DFT results

In$_5$Ga$_3$P$_4$As$_4$ (#8), +1.5% equibiaxial strain in (010), other strain components zero by hybrid DFT (HSE06) → calculated E$_g$ (direct) 0.792 eV, energy relative to the unstrained structure 7.144 meV atom⁻¹, mean biaxial stress (tension positive) 2.312 GPa
C$_4$H$_{10}$ (#14), (001)-plane biaxial strain: -3.6% by r2SCAN+D3(BJ) → calculated E$_g$ (direct) 7.630 eV
Mg$_2$SiO$_4$ (#164), (0001)-plane biaxial strain: -0.8% by hybrid DFT (HSE06) → calculated E$_g$ (direct) 6.753 eV, hole effective mass m$_h$* harmonically averaged over directions 3.478 m_0, energy relative to the unstrained structure 1.179 meV atom⁻¹, mean biaxial stress (tension positive) -2.023 GPa [expt.: unstrained Mg2SiO4 (forsterite, Pnma): band gap = 8.7 eV (300 K, normal-incidence specular reflectance)]
SrCaMg$_4$Al$_4$N$_8$ (#1) by hybrid DFT (HSE06) → calculated E$_g$ (direct) 3.626 eV
Pb4H6Cl10Si4 (P-1) by HSEsol → calculated E$_g$ (direct) 3.151 eV
CSe$_2$ (#60) by DFT-PBEsol → calculated E$_g$ (direct) 2.056 eV
NaLiBeGeSe$_4$ (#82), -0.5% uniaxial strain parallel to [001] by DFT-PBEsol → calculated E$_g$ (direct) 2.259 eV
Mg$_2$PN$_3$ (#36), (100)-plane biaxial strain: -2.4% by DD-r2SCANH → calculated E$_g$ (direct) 6.879 eV
AuCl3 (P21/c), +4.5% shear strain between [001] and [010] by evGW@r2SCAN → calculated E$_g$ (direct) 4.018 eV, optical transition energy (median) 9.097 eV
cesium lithium tantalum oxide (CsLi$_3$Ta$_4$O$_{12}$) (#204) by hybrid DFT (HSE06) → calculated E$_g$ (direct) 3.834 eV, optical transition energy (median) 7.866 eV
C$_{14}$H$_{10}$As$_4$ (#2) by revPBE0 → calculated E$_g$ (direct) 2.348 eV
LiSb$_3$O$_4$Br$_2$ (#38), (100)-plane biaxial strain: -1% by optB88-vdW → calculated E$_g$ (direct) 2.609 eV